Simulation summary

crystal  symmetry  case  theory  remark  result
Y6Zn3SiGe2  C2/m  -  DFT-r2SCAN  -  bulk modulus K 72 GPa
Ba2CoB2O6(100) surface  C2/m  d_slab = 12.5 Å  r²SCAN+rVV10  not the ground state  electron affinity χ 1.9 eV